We ran MS2 on W2AlC (P63/mmc) and found that its formation energy is 0.07 eV per atom.
When WMoRu6 (P-6m2) is calculated with PET-OMat-S (machine-learned potential), the formation energy is -0.06 eV per atom.
When BaTeSe (Fmmm) is calculated with GLLB-SC, the mh* (harmonic average over directions) is 0.475 mₑ.
When Cr2TlO5 (Pmn21) is calculated with DFT-r2SCAN, the magnetic moment per atom is 0.00 μB/atom.
When C54-titanium disilicide ([010] axis strained uniaxially by +2.25%) is calculated with SevenNet-0 (machine-learned potential), the energy difference ΔE with respect to the unstrained lattice is 2.966 meV per atom and the tension-positive uniaxial stress is 3.039 GPa.
When Mn2Co3Ni3 (P-4m2, tetragonal) ([001] axis strained uniaxially by +1%) is calculated with DFT-PBE, the density of states within about 0.2 eV of the Fermi energy is 1.410 states/eV per atom, the degree of spin polarisation around EF is 9.73 %, the highest spin magnetic moment among all atomic sites is 2.918 Bohr magnetons, the energy difference ΔE with respect to the unstrained lattice is 0.560 meV per atom and the tension-positive uniaxial stress is 1.322 GPa.
We ran DFT (LDA) on FeB-type HfSi (Pnma) (-2% uniaxial strain along [100]) and found that its density of states within about 0.2 eV of the Fermi energy is 0.231 states/eV per atom.
We ran WC on HfZr3C4 (Pm-3m, cubic) ([111] axis strained uniaxially by -2%) and found that its density of states within about 0.2 eV of the Fermi energy is 0.134 states/eV per atom.